K3Ca2OsO6 in C2/m | DFT-r2SCAN | mh* (∥ a) 2.9 m_0
Tl3La2NdSe6 in C2/m | r2SCAN+rVV10 | hole effective mass mh* normal to the (001) plane 0.23 m_0 | mh* (∥ a) 0.45 m_0 | b-axis hole effective mass 0.45 m_0